We ran PBEsol on HSE06 geometries on La on Zr's site next to interstitial H in HfZrO4 (Pc) (polar orthorhombic phase, Hf and Zr in alternate (001) planes, charge +1, spin 1/2, about C1 symmetry, nucleus: La with 8 O at 2.30 to 2.91 Å and 1 H at 2.92 Å, part of the defect, 2.31 Å from the atom with the most spin) (remark: a lower, rearranged state exists; the isotropic part lacks core polarization) and found that its ¹³⁹La Fermi contact hyperfine coupling is 82.3 MHz and its lanthanum-139 axial hyperfine parameter b (with A∥ = a + 2b) is 53.8 MHz.